Computed values

Calculations on zinc-blende SiC (3C, F-43m) with 3.12% Ti substitution on the C sublattice (1.5×10²¹ dopants/cm³) (periodically repeated neutral impurity with 3m point symmetry, at the pure host's r2SCAN lattice constants, SOC not included) with TASK on r2SCAN geometries (remark: not checked against measurements) yield a calculated mean energy of the Ti d level in the gap (above the valence band edge) of 1.52 eV, a calculated bottom of the Ti d level in the gap (above the valence band edge) of 1.08 eV, a calculated top of the Ti d level in the gap (above the valence band edge) of 2.19 eV, a filling of the Ti d level in the gap of 100 % and a share on Ti of the Ti d level in the gap of 45 %.